Computed values

| compound | space group | case | method | remark | result |
|---|---|---|---|---|---|
| non-crystalline HfO2 bearing 6.7 surface OH groups per nm² | - | reaction O-TiCl3* + H2O → O-TiCl2(OH)* + HCl (co-reactant's ligand exchange; following O-H* + TiCl4 → O-TiCl3* + HCl; the grafted Ti is bonded to one O and one OH of the surface), 1.19 nm² cell | transition-state theory on r2SCAN+rVV10 | this method missed its lab check on barriers; one patch of a glass that a learned potential made; the products lie above the transition state | decadic logarithm of the unimolecular rate constant (s⁻¹) for reaction of the adsorbed complex at 300 °C 8.1; decadic logarithm of the unimolecular rate constant (s⁻¹) for reaction of the adsorbed complex at 400 °C 8.7 |
| gaseous MnCl(CO)3 | - | name: tricarbonylchloromanganese | binary-encounter-Bethe (BEB) theory on G0W0 levels//ωB97X-D3(BJ) | not checked against measurements | peak total electron-impact ionisation cross-section 15.6 Å²; electron impact energy at maximum σ_ion 92 eV |
| non-crystalline In-Ga oxide of metal composition In:Ga = 3:1 | - | O atom (bonded to 3 In and 1 Ga; 2.82 Å from the defect) at interstitial H (charge -1; as a hydroxyl; nearest metals Ga at 2.4 Å, In at 2.6 Å, In at 2.7 Å, In at 2.8 Å and In at 2.9 Å) | r²SCAN | not checked against measurements; a learned potential made the glass; metals trap two of the electrons, and in HSE06 such forms are almost never as stable as charge +1; includes a lasting rearrangement of the glass; without the cell's charged background, about 0.2 eV higher per unit of positive charge; with the core hole its sign may differ | O 1s XPS binding energy shift (initial-state approximation) referenced to the mean of all O sites in the defect-free film -0.37 eV; initial-state contribution to the O 1s binding energy shift, referenced to the same atom with no defect present 0.23 eV |
| monoclinic InGaZnO4 | No. 10 | O interstitial adjacent to an O interstitial, with its cations ordered, net spin 0 μB at charge 0 and 1 μB at charge -1, in a metastable form at charge 0 | HISS | it has rearranged away from the named sites; one charge is never the lowest (negative U); the pair isn't bound at some charges | ΔQ (0/-1) 8.16 amu^½ Å; maximum displacement of any atom between the q = 0 and q = -1 geometries 1.37 angstrom |
| H3O⁺-assisted cleavage of the Hf–N bond in HfF3-NH2 (a model cluster for the oxidized hafnium nitride surface) by HF in water | - | 3 further explicit waters, etchant at 1 mol/L, its parts already together, a path on which the metal first binds the new group | PBE0-D3(BJ)/SMD//B3LYP-D4 | this method missed its lab check; the change with temperature is unreliable; the metal has fewer neighbors than in many solids, so may react far more easily than its film; the metal may hold too few waters; ωB97M-V's barriers on metals are below measured ones | log₁₀(k_TST/s⁻¹) per bond (80 °C, [preassociated etchant] = 1 M) 4.9 |
| amorphous In-Ga-Zn oxide (In:Ga:Zn = 1:3:6) | - | interstitial H (charge 0; as H on metal; nearest metals Zn at 1.7 Å, Zn at 1.7 Å, Zn at 2.6 Å, Zn at 3.3 Å and Ga at 3.4 Å) | HSE | not checked against measurements; a learned potential made the glass; the structure isn't a minimum in HSE06 | energy relative to the average of the two neighboring charge states, positive if this configuration is never stable, with only the hydride counted at -1 2.45 eV |
| amorphous In-Ga-Zn-O (In:Ga:Zn = 3:2:1) | - | O atom (neighbours Ga at 2.08 Å (which has 4 O), In at 2.09 Å (5 O), In at 2.14 Å (5 O), In at 2.50 Å (6 O); 2.47 Å from the defect) at an O vacancy (charge +2; the missing O was bonded to 1 In, 1 Ga and 1 Zn; nearest metals Ga at 2.2 Å, In at 2.5 Å, Zn at 2.6 Å, In at 3.1 Å and Ga at 3.5 Å), 1 eV broadening, energy scale calibrated to ZnO's measured peak | LAK with a full core hole on r2SCAN geometries | such values missed their lab check; a learned potential made the glass | oxygen K-edge XAS onset (0.25 Mb cross-section threshold) 531.39 eV; normalized first moment of the O K-edge XAS spectrum over 528–548 eV 538.33 eV; O K-edge NEXAFS peak position (1st of 3) 532.5 eV; hν at the 2nd of 3 O K-edge absorption maxima 538.8 eV; photon energy at the 3rd of 3 O K-edge absorption maxima 545.2 eV |
| hydrogen interstitial close to the amorphous HfO2/amorphous In2O3 interface | - | 0.6 Å into the amorphous In2O3 from interface 1, bonded to 1 O at charge +1, bonded to 2 Hf + 1 In at charge -1 | HISS | one site in one model; its depth differs with its charge; the same calculation in HSE06 missed its lab check | effective correlation energy U (negative for negative-U behavior), charge state 0 -4.84 eV |
| MgZnO2 (Pmc2₁) with 3.12% Al on the Zn site, 6.6×10²⁰ Al atoms/cm³ | - | ordered alloy, periodic array of neutral dopants, at the undoped r2SCAN lattice, no spin-orbit coupling | TASK on r2SCAN geometries | not checked against measurements | rms electron–impurity matrix element times supercell volume at momentum transfer 0.56 Å⁻¹, 0.78 eV from the band edge 43 eV Å³ |
| amorphous In-Ga-Zn oxide (In:Ga:Zn = 1:4:1) | - | O atom (bonded to 1 In and 2 Ga; 3.49 Å from the defect) at an O vacancy holding one H (charge -1; as H on metal; the missing O was bonded to 2 Ga and 1 Zn; nearest metals Zn at 1.6 Å, Ga at 1.7 Å, Ga at 1.9 Å, Ga at 3.2 Å and Ga at 3.2 Å) | r²SCAN | not checked against measurements; a learned potential made the glass; metals trap two of the electrons, and in HSE06 such forms are almost never as stable as charge +1; without the cell's charged background, about 0.2 eV higher per unit of positive charge; with the core hole its sign may differ | O 1s XPS binding energy shift (initial-state approximation) referenced to the mean of all O sites in the defect-free film 0.18 eV; initial-state contribution to the O 1s binding energy shift, referenced to the same atom with no defect present -0.42 eV |
| SiCl4* → SiCl3* + Cl* on NbSi2(10-12), Si-terminated, 3.9 CH3O nm⁻² precoverage | - | 1.53 nm² cell | rev-vdW-DF2 | this method missed its lab check on clean surfaces' barriers | energy barrier for the surface reaction from the adsorbed initial state 0.44 eV; E_TS − E(gas-phase reactant) 0.04 eV; E_TS(covered) − E_TS(clean), both relative to the gas phase 0.00 eV |
| cubic Mo3Si | No. 223 | La dopant on a Si site, rich limits set by the pure elements or spontaneous vacancies, ignoring other compounds | RPBE on r2SCAN geometries | not checked against measurements | La impurity formation energy in the Mo-rich limit, referenced to bulk La 5.00 eV; La impurity formation energy in the Si-rich limit, referenced to bulk La 6.22 eV |